Q: What does r2SCAN on HSE06 geometries give for a complex of a N monovacancy and a Sc atom occupying a Ga lattice site ($\mathrm{V_{N}}$–$\mathrm{Sc_{Ga}}$) in hexagonal GaN (spin-1/2 center with charge +2, near-Cs symmetry)?
A: The net spin on all the Ga atoms is 0.46 electrons, the net spin on all the N atoms is 0.34 electrons and the net spin on all the Sc atoms is 0.19 electrons.

Q: What does PBEsol on HSE06 geometries give for a complex of an O interstitial and an In atom occupying a Ga lattice site ($\mathrm{O_{i}}$–$\mathrm{In_{Ga}}$) in beta-Ga$_{2}$O$_{3}$ (C2/m) (S = 1/2 center of charge -1 and roughly C1 symmetry, on the Ga site coordinated by 6 O at 2.00 Å on average) (remark: this charge is never the stable one)?
A: The net spin on all the Ga atoms is -0.01 electrons, the net spin on all the In atoms is 0.00 electrons and the net spin on all the O atoms is 1.02 electrons.

Task: estimate the PBEsol on HSE06 geometries result for a Hf atom occupying a Ga lattice site ($\mathrm{Hf_{Ga}}$) in zinc-blende GaP (charge state -1, S = 1, approximately C_3v symmetry).
Answer: net spin on all the Ga atoms 0.58 electrons, net spin on all the Hf atoms 0.72 electrons and net spin on all the P atoms 0.71 electrons

Q: What does r2SCAN on HSE06 geometries give for a complex of an O monovacancy and a Zn-on-Ga antisite defect ($\mathrm{V_{O}}$–$\mathrm{Zn_{Ga}}$) in InGaZnO$_{4}$ (P2/m) (Ga/Zn row ordering, 0 charge state, spin-1/2, at the oxygen site with 2 Ga and 2 Zn neighbors at 1.99 Å on average, near-Cs symmetry) (remark: this charge is never the stable one)?
A: The net spin on all the Ga atoms is 0.04 electrons, the net spin on all the In atoms is 0.03 electrons, the net spin on all the O atoms is 0.40 electrons and the net spin on all the Zn atoms is 0.53 electrons.

Q: What does HSE06 hybrid DFT give for a complex of a W atom occupying a Hf lattice site and a Ga atom occupying a Hf lattice site ($\mathrm{W_{Hf}}$–$\mathrm{Ga_{Hf}}$) in HfZrO$_{4}$ (Pc) (spin-3/2 center of approximate C1 symmetry in the -2 charge state, polar o-phase, Hf and Zr ordered on alternate (001) planes)?
A: The net spin on all the Ga atoms is 0.01 electrons, the net spin on all the Hf atoms is 0.02 electrons, the net spin on all the O atoms is 0.62 electrons, the net spin on all the W atoms is 2.21 electrons and the net spin on all the Zr atoms is 0.14 electrons.

Q: What does PBEsol on HSE06 geometries give for Ga on Si's site next to Se on Si's site in diamond cubic Si (Fd-3m) (charge 0, spin 1/2, about C3v symmetry) (remark: probably depends on the cell's size)?
A: The net spin on all the Ga atoms is 0.03 electrons, the net spin on all the Se atoms is 0.04 electrons and the net spin on all the Si atoms is 0.94 electrons.

Q: What does r2SCAN on HSE06 geometries give for Ga on Mg's site next to N on O's site in MgO (Fm-3m) (charge -1, spin 1/2, about C4v symmetry) (remark: this charge is never the stable one)?
A: The net spin on all the Ga atoms is 0.40 electrons, the net spin on all the Mg atoms is 0.10 electrons, the net spin on all the N atoms is 0.07 electrons and the net spin on all the O atoms is 0.43 electrons.

Q: What does r2SCAN on HSE06 geometries give for a complex of a Ge atom occupying a Zr lattice site and a Ga atom occupying a Zr lattice site ($\mathrm{Ge_{Zr}}$–$\mathrm{Ga_{Zr}}$) in m-ZrO$_{2}$ (spin-1/2 center with charge 0 and roughly C1 symmetry) (remark: a lower, rearranged state exists)?
A: The net spin on all the Ga atoms is -0.01 electrons, the net spin on all the Ge atoms is -0.01 electrons, the net spin on all the O atoms is 1.02 electrons and the net spin on all the Zr atoms is -0.01 electrons.